- Hf4Te3SO20 (space group Pm, No. 6): DFT-LDA electron effective mass 0.85 m₀
- Mg3SSeTe (space group P3m1), (11-20) surface, 6.4 Å film: GGA-PBEsol ionization potential 5.64 eV
- Ca4SiGe7 (space group R3m, No. 160): GGA-PBEsol volume per atom 23.3 A^3/atom
- Al3Ga2P4As (space group Cm, No. 8), Pb-on-Al substitution (site 2 of 3), 1 in 9: vdW-DF-C09 (remark: doubtful: it includes the strain energy of another functional's geometry) energy of substitution 2.58 eV
- VTaNbC3 (space group Imm2), (010) surface, 6.6 Å film: GGA-PBEsol electronic density of states near the Fermi level (within about 0.2 eV) 0.494 states/eV per atom
- HgCdS2(100) slab (space group Pmn2_1, No. 31), 4.2 Å film: HSE06@PBE computed band gap Eg 2.78 eV
- cesium nickel chloride (CsNiCl3) (space group P6_3/mmc, No. 194), Cu-on-Ni substitution, 25% Cu: GGA-PBEsol total spin magnetic moment of the cell 7 Bohr magnetons, largest on-site spin moment 1.426 Bohr magnetons
- TaNbCN (space group P3m1), O substituting for N, under -0.5% of biaxial strain in the (0001) plane, 11.1% O: PBE+rVV10L electronic density of states near the Fermi level (within about 0.4 eV) 0.382 states/eV per atom
- wurtzite boron nitride: PBEsol0 computed largest energy gap near the Fermi level 7.137 eV, computed highest occupied to lowest unoccupied eigenvalue gap 7.137 eV; vs lab value: BN (hexagonal, P63/mmc): band gap = 6.0 eV (direct)
- Li4C2S5O (space group P1, No. 1): GGA-PBEsol mean nearest-neighbour distance of S 1.724 Å
- Zn4S3Se (space group Pmm2), Bi substituting for Se, 1 in 4: GGA-PBEsol (remark: doubtful: the moment doesn't fit the electron count, so bands are partly filled on this k-mesh) total spin magnetic moment of the cell 0.776 Bohr magnetons, largest on-site spin moment 0.208 Bohr magnetons
- wurtzite BAs (space group P63mc), neutral H interstitial, 36-atom cell: GGA-PBEsol (remark: doubtful) total spin magnetic moment of the cell 0.195 Bohr magnetons, largest on-site spin moment 0.044 Bohr magnetons
- W2MoSi6 (space group C222): DFT-LDA (remark: without LO-TO splitting) highest Γ-point phonon frequency 424 cm^-1
- TaTiO4 (space group P2_1/c, No. 14): GGA-PBE formation enthalpy -2.85 eV/atom
- SnGe4STe4 (space group Cm, No. 8), neutral Ge vacancy defect (site 1 of 4), 30-atom cell: r2SCAN meta-GGA computed largest energy gap near the Fermi level 0.870 eV, computed highest occupied to lowest unoccupied eigenvalue gap 0.000 eV
- Zn3MgGe4O12 (space group C2, No. 5): r2SCAN meta-GGA (remark: doubtful: it includes the strain energy of another functional's geometry) mixing enthalpy with respect to C2/c MgGeO3 and C2/c ZnGeO3 -1.625 meV per atom